{"formula": "VCrB2", "sg": "Amm2", "xc": "anisotropic Eliashberg theory in r2SCAN", "anisotropic Eliashberg T_c (r2SCAN, with any spin-orbit correction) [K]": 2.4}
{"formula": "Sc7Al3", "sg": "#65", "case": "(110) face", "xc": "r2SCAN", "electron work function [eV]": 3.2}
{"formula": "MgZnS2", "sg": "#115", "xc": "HSEsol", "E_f [eV/atom]": -1.3}
{"formula": "CrTiSbO6", "sg": "#113", "xc": "a learned potential, harmonic, on a structure that the potential relaxed and DFT didn't", "frequency of the softest zone-centre optic mode with a machine-learning interatomic potential (negative when imaginary) [cm^-1]": 114, "MLIP highest zone-center phonon frequency without the non-analytical correction [cm^-1]": 830, "MLIP-predicted frequency of the softest cell-doubling mode (negative for an unstable mode) [cm^-1]": 72, "imaginary soft-mode frequency from an ML potential (most negative value, 0 if none) [cm^-1]": 0, "highest phonon wavenumber calculated with a machine-learning force field [cm^-1]": 857, "average phonon frequency from a machine-learning interatomic potential [cm^-1]": 421}
{"formula": "columbite MgNb2O6", "case": "compare: mixture", "xc": "RPBE against the same mixture relaxed again", "RPBE energy relative to the mixture of competing phases [meV/atom]": -49}
{"formula": "SrGa2Sb2O7", "sg": "#155", "xc": "HSE06", "calculated minimum direct band gap [eV]": 4.65, "calculated energy gap including spin-orbit interaction [eV]": 4.38, "ρ_calc [g cm⁻³]": 4.72, "E_hull (compound itself excluded from the hull) [meV/atom]": 17}
{"formula": "InGeS3", "sg": "#148", "case": "temperature: 300", "xc": "r2SCAN+rVV10", "phonon thermal conductivity κ_ph in the direction where it is highest, from the Boltzmann equation with r2SCAN at room temperature [W/mK]": 7.41, "direction-averaged phonon thermal conductivity of the isotopically pure crystal at room temperature from the Boltzmann transport equation with r2SCAN [W/mK]": 5.58, "four-phonon contribution to the total scattering rate of heat-carrying phonons at room temperature (BTE, r2SCAN) [%]": 6.5, "phonon mean-free-path at a normalised accumulated thermal conductivity of 0.5 at room temperature (Peierls–Boltzmann equation, r²SCAN) [nm]": 62.0, "lattice contribution to the thermal conductivity along a at room temperature (Boltzmann transport, r2SCAN functional) [W/mK]": 7.41, "κ_ph(300 K) parallel to b from the Peierls–Boltzmann equation at the r²SCAN level [W/mK]": 7.41}
{"formula": "Ca2Zn3Al6", "sg": "#189", "xc": "r2SCAN", "E_f [eV/atom]": -0.3}
{"formula": "SrMg3SiN4", "sg": "#88", "case": "temperature: 300", "xc": "Boltzmann equation in PET-MAD, on a structure that the potential relaxed and DFT didn't", "average κ_L at room temperature (MLIP, BTE) [W/mK]": 4.54, "lattice thermal conductivity along the most conductive direction at room temperature from the Boltzmann transport equation with a machine-learned potential [W/mK]": 4.65, "lowest principal lattice thermal conductivity (LTC) at room temperature from a phonon BTE calculation with a machine learning potential (MLP) [W/mK]": 4.49, "ratio of maximum to minimum directional lattice thermal conductivity at room temperature from the Boltzmann transport equation with a machine learning interatomic potential": 1.04, "orientation-averaged phonon thermal conductivity at room temperature excluding phonon-isotope scattering (BTE with MLIP force constants) [W/mK]": 4.58, "mean relative phonon linewidth at room temperature (BTE, machine-learning potential) [%]": 1.27}
{"formula": "LaVN3", "sg": "#14", "xc": "HSE06", "calculated VBM–CBM gap [eV]": 1.6}
{"formula": "Zr2TiO6", "sg": "P42/mnm", "case": "(110) surface", "xc": "r2SCAN", "E_vac − E_VBM [eV]": 7.6}
{"formula": "Ti5Os", "sg": "#12", "case": "(31-2) face", "xc": "r2SCAN", "electron work function [eV]": 4.4}
{"formula": "KPd2Pb2", "sg": "#12", "xc": "r2SCAN, from the optical spectrum", "plasma frequency of the Drude term [eV]": 3.92}
{"formula": "NiFe2O4", "sg": "#91", "case": "temperature: 300", "xc": "Boltzmann equation in the hybrid HSE06", "average phonon broadening relative to mode frequency at room temperature from the BTE with the HSE06 hybrid functional [%]": 1.42, "HSE06 BTE fraction of phonon thermal conductivity arising from intermode tunneling at room temperature [%]": 2.83}
{"formula": "LiGaMo2O8", "sg": "P-1", "case": "(001) surface", "xc": "r2SCAN", "γ_surf [J/m2]": 0.4}
{"formula": "La2Sn2O7", "sg": "#227", "xc": "HSE06", "calculated VBM–CBM gap [eV]": 4.4, "experiment": "band gap 4.5 eV (pyrochlore)"}